Task: estimate the DFT (PBEsol) result for tetragonal TiTa2Nb3 (space group P4/mmm) (uniaxial [110] strain of -1.5%).
Answer: wavenumber of the lowest-lying optical phonon at the Brillouin zone centre (negative if imaginary) 52.18 1/cm

Q: What does PET-OMat-S (machine-learned potential) give for ZrTiNbN3 (space group P312)?
A: The bulk modulus K is 248 GPa.

Q: What does r2SCAN meta-GGA give for GaAl4AsSb4 (space group R3m) (-3% biaxial strain in the (0001) plane)?
A: The wavenumber of the lowest-lying optical phonon at the Brillouin zone centre (negative if imaginary) is 38.31 1/cm.

Task: estimate the HISS result for ScRhPt2 (space group P4/mmm).
Answer: V/N 15.1 Å3/atom

Q: What does HSE06 hybrid DFT give for Zn2C (space group P63/mmc)?
A: The density of states within about 0.2 eV of the Fermi energy is 0.275 states/eV per atom.

Task: estimate the PBEsol+SOC result for tetragonal Sr2CaRuO6 (space group I4/m).
Answer: net magnetization 0.20 μB per atom

Q: What does PET-OMAD-S (machine-learned potential) give for tetragonal ordered Cd0.6Mg0.4Se0.2Te0.8 (space group I-4m2) (at p = 1 GPa)?
A: The V/N is 31.6 Å3/atom.

Q: What does SCAN+rVV10 give for Y3PdZn3Si2 (space group P-62m) (remark: doubtful: it includes the strain energy of another functional's geometry)?
A: The formation enthalpy is -0.77 eV/atom.

Task: estimate the r2SCAN meta-GGA result for VRh3Ga2 (space group P4/mmm).
Answer: V/N 13.5 Å3/atom

Q: What does DFT (PBEsol) give for hexagonal HfAuAl (space group P-6m2)?
A: The formation enthalpy is -0.59 eV/atom.

Task: estimate the EV93 result for K2MnCl4Br2 (space group I4/mmm) (+2.4% biaxial strain in the (001) plane, other dimensions held).
Answer: computed bandgap energy 0.96 eV

Q: What does PET-OMat-S (machine-learned potential) give for rhombohedral RbYTe2 (space group R3m)?
A: The bulk modulus K is 26 GPa.

Task: estimate the PET-OMat-S+D3(BJ) (machine-learned potential) result for monoclinic ordered Ga0.5Al0.5P0.25As0.75 (space group Cm).
Answer: V/N 22.2 Å3/atom

Q: What does HSE06 hybrid DFT give for monoclinic Sr2Hf3O8 (space group C2/m) (at p = 4.5 GPa)?
A: The computed bandgap energy is 5.97 eV.

Q: What does r2SCAN meta-GGA give for ilmenite-type ZnSnO3 (space group R-3) (uniaxial [0001] strain of +2.4%)?
A: The energy relative to the unstrained structure is 3.726 meV/atom and the uniaxial stress (tension positive) is 4.386 GPa.

Q: What does M06-HF give for monoclinic Cu2SnSTeSe (space group P2_1)?
A: The computed bandgap energy is 5.68 eV.

Q: What does vdW-DF3-opt2 give for orthorhombic TaMo5 (space group Cmmm)?
A: The density of states within about 0.2 eV of the Fermi energy is 0.530 states/eV per atom.

Q: What does r2SCAN+D3(BJ)-ATM give for monoclinic Ca4SOF4 (space group C2/m)?
A: The computed bandgap energy is 4.75 eV.

Task: estimate the PET-MAD-S 1.6 (machine-learned potential) result for trigonal In2AlSbAs2 (space group P3m1).
Answer: bulk modulus K 55 GPa

Task: estimate the PET-MAD-S 1.6 (machine-learned potential) result for rhombohedral Ti3Mo3Au2 (space group R32).
Answer: V/N 15.9 Å3/atom

Task: estimate the DFT-LDA result for YNiHgSn2 (space group I-4m2).
Answer: wavenumber of the lowest-lying optical phonon at the Brillouin zone centre (negative if imaginary) -51.08 1/cm

Q: What does r2SCAN meta-GGA give for NaCd2InSe3S (space group Cm)?
A: The harmonic mean of the directional hole effective masses is 0.419 mₑ, the maximum phonon frequency at Γ (simulation cell) is 300.1 1/cm and the enthalpy of mixing ΔH_mix from the I-42m end members NaCd2InS4 and NaCd2InSe4 is 1.527 meV/atom.

Task: estimate the ωB97X result for Ca2ScTaO6 (space group P4/mmm).
Answer: computed minimum direct band gap 9.622 eV

Q: What does DFT (PBEsol) give for RbSnScF6 (space group P1)?
A: The me* is 0.99 mₑ.